First-principles data

When ZnSnS$_{2}$ (Cm, monoclinic) is calculated with rVV10 (remark: doubtful: it relaxed to a cell whose proportions differ from the given one's by over 8%), the mean atomic volume is 23.0 Å³ per atom. We ran PBEsol on Al$_{4}$CuIrSc$_{2}$ (Pm, monoclinic) and found that its mean atomic volume is 16.5 Å³ per atom. When the (110) surface of HfCu2 (I4/mmm) (6.9 Å film) is calculated with LDA, the DOS within ~0.2 eV of E$_{F}$ is 0.540 states/eV per atom. We ran PET-OMat-S (machine-learned potential) on iridium-site rhodium (RhIr) in IrRb$_{3}$O$_{4}$ (I4/mmm, tetragonal) (1 out of 4) and found that its substitution energy is 1.00 eV. We ran HSE06 on Fe3Co2 (P4/mmm) and found that its net magnetic moment μ is 2.49 Bohr magnetons per atom. We ran r2SCAN on tantalum-site manganese (MnTa) in WTa$_{2}$Ge$_{3}$Si$_{3}$ (C2, monoclinic) (1 out of 6) and found that its a is 4.777 Å, its lattice parameter b is 8.305 Å, its cell length c is 6.613 Å, its mean dopant-site bond length (CN = 10) is 2.658 Å and its change in cell volume per atom is -1.954 %. We ran BLYP on Hf$_{4}$Mg$_{4}$Sb$_{3}$As (Amm2, orthorhombic) (remark: doubtful: it includes the strain energy of another functional's geometry) and found that its MgHfSb–MgHfAs mixing energy (I4/mmm endmembers as reference) is 12.39 meV/atom. We ran r2SCAN on IrTi$_{2}$Ge$_{2}$ (C2/m, monoclinic) and found that its mean atomic volume is 16.1 Å³ per atom.